Calculated properties

Formula & Space group & System & Theory & Heat of formation [eV atom⁻¹] \\
\hline
Ti$_{47}$BeGe$_{48}$ & Pm & - & DFT (r2SCAN) & -0.60 \\
V$_{7}$Te$_{10}$ & P-1 & - & r2SCAN+rVV10 & -0.57 \\
RbCa$_{2}$Mo$_{2}$ReO$_{12}$ & P2/c & - & DFT (r2SCAN) & -2.49 \\
PdPtSi$_{2}$ & Pmc2$_{1}$ & - & DFT (r2SCAN) & -0.60 \\
NaY3Sc4Si3Te & P4/nmm & - & DFT (r2SCAN) & -0.77 \\
Y8Co4PdSi4I7 & R3m & - & r2SCANh & -1.04 \\
TaRh$_{3}$Pt$_{4}$ & P4/mmm & no spin & DFT (r2SCAN) & -0.24 \\
Ac$_{4}$FeAl$_{3}$O$_{12}$ & Im-3m & - & r2SCAN+U & -3.47 \\
La$_{4}$O$_{4}$Se$_{3}$ & Amm2 & - & hybrid DFT (HSE06) & -3.01 \\
TaS$_{5}$ & P2$_{1}$/m & - & r2SCAN+D4 & -0.54 \\
Co8(TeO4)(SO4)7 & Cmm2 & - & hybrid DFT (HSE06) & -1.45 \\
PdH & F-43m & - & DFT (r2SCAN) & -0.11 \\